Calculated properties

At the r²SCAN level, BaCu2GeS4 [P3121, #152] shows a n (E ⊥ c) of 2.654 and a refractive index for light polarized along the c axis of 2.649.
According to r2SCAN and r2SCAN+rVV10, Mg2CdTeSe2 [Cmc21, #36] has a n (E ∥ a) of 2.266, a refractive index for light polarized along the b axis of 2.260 and a refractive index for light polarized along the c axis of 2.288.
At the r2SCAN and r2SCAN+rVV10 level, potassium tetrabromozincate (K2ZnBr4) [P21, #4] shows a refractive index n for polarisation along θ = 28° from z, φ = 180° from x of 1.671, a refractive index n for polarisation along θ = 62° from z, φ = 0° from x of 1.673 and a refractive index for light polarized along the b axis of 1.679.
At the r²SCAN level, Ag2ScInS4 [I-4] shows a n (E ⊥ c) of 2.454 and a refractive index for light polarized along the c axis of 2.445.
According to r²SCAN, Zn3In2Se6 [R3, #146] has a n (E ⊥ c) of 2.588 and a refractive index for light polarized along the c axis of 2.590.
According to r2SCAN and r2SCAN+rVV10, tungsten(VI) dichloride dioxide (WO2Cl2) [Pmc21, #26] has a n (E ∥ a) of 1.785, a refractive index for light polarized along the b axis of 1.884 and a refractive index for light polarized along the c axis of 1.944.
At the r²SCAN level, Cu4TiTe4 [I-42m, #121] shows a n (E ⊥ c) of 3.423 and a refractive index for light polarized along the c axis of 3.479.
At the r²SCAN level, BiMg2SbO6 [R3] shows a n (E ⊥ c) of 2.106 and a refractive index for light polarized along the c axis of 2.108.
According to r2SCAN and r2SCAN+rVV10, ordered Cd0.5Zn0.5Te0.75Se0.25 [C2, #5] has a refractive index n for polarisation along θ = 85° from z, φ = 180° from x of 2.713, a refractive index n for polarisation along θ = 5° from z, φ = 0° from x of 2.741 and a refractive index for light polarized along the b axis of 2.741.
According to r²SCAN, MgGaAlTe2Se2 [P1, #1] has a refractive index n for polarisation along θ = 82° from z, φ = −174° from x of 2.477, a refractive index n for polarisation along θ = 71° from z, φ = 93° from x of 2.496 and a refractive index n for polarisation along θ = 20° from z, φ = −62° from x of 2.573.
At the r²SCAN level, CsHgBr3 [P3121, #152] shows a n (E ⊥ c) of 1.983 and a refractive index for light polarized along the c axis of 2.030.
According to r²SCAN, Bi(CO3)F [P-62m, #189] has a n (E ⊥ c) of 1.960 and a refractive index for light polarized along the c axis of 2.195.
According to r2SCAN and r2SCAN+rVV10, ordered Ga0.5Al0.5Te0.5S0.5 [P3m1, #156] has a n (E ⊥ c) of 2.750 and a refractive index for light polarized along the c axis of 2.311.
According to r²SCAN, BaSi4O9 [P321, #150] has a n (E ⊥ c) of 1.704 and a refractive index for light polarized along the c axis of 1.667.
At the r²SCAN level, BaAgRhF6 [P312] shows a n (E ⊥ c) of 1.617 and a refractive index for light polarized along the c axis of 1.545.
According to r²SCAN, lithium yttrium borohydride (LiY(BH4)4) [P-42m, #111] has a n (E ⊥ c) of 1.612 and a refractive index for light polarized along the c axis of 1.539.